At the GGA-PBEsol level, triclinic BaAg<sub>2</sub>GeSSe<sub>3</sub> (P1) ([100] axis strained uniaxially by +1%) shows an elastic strain energy of 0.307 meV/atom and a longitudinal stress in uniaxial tension (+) or compression (−) of 0.388 GPa.